La2Ir3PdSi4 in P-4m2, no. 115, neutral V_Si (site 1 of 3), 30-atom cell; PBEsol; density of electronic states g(E) within roughly 0.4 eV on either side of the Fermi level 0.656 states/eV per atom
Zr2TaSe2S3Te in Cm, no. 8; rev-vdW-DF2; density of electronic states g(E) within roughly 0.4 eV on either side of the Fermi level 0.398 states/eV per atom
MgAu3Cu in C2/c, no. 15, Sn_Mg, 1 in 6; r2SCAN+rVV10; density of electronic states g(E) within roughly 0.4 eV on either side of the Fermi level 0.274 states/eV per atom
La2Pd5PtGa in Cm; r2SCAN; density of electronic states g(E) within roughly 0.4 eV on either side of the Fermi level 0.355 states/eV per atom; energy relative to the composition-weighted average of La2Pt6Ga and La2Pd6Ga in their C2/m forms -8.907 meV/atom
bcc Fe in Im-3m, Li substituting for Fe, 1 in 32; r2SCAN+rVV10; density of electronic states g(E) within roughly 0.4 eV on either side of the Fermi level 0.748 states/eV per atom; spin polarization ratio near the Fermi energy -61.42 %; total spin magnetic moment of the cell 81.6 μB; maximum local spin moment 2.846 μB
La2Cu2O5 in Pbam, no. 55; r2SCAN+SOC; density of electronic states g(E) within roughly 0.4 eV on either side of the Fermi level 0.238 states/eV per atom
Ca2RhPt3Sn4 in P-4m2, neutral Ca vacancy, 30-atom cell; HISS; density of electronic states g(E) within roughly 0.4 eV on either side of the Fermi level 0.335 states/eV per atom
Nb14WPt in Cmmm, no. 65; N12; density of electronic states g(E) within roughly 0.4 eV on either side of the Fermi level 1.080 states/eV per atom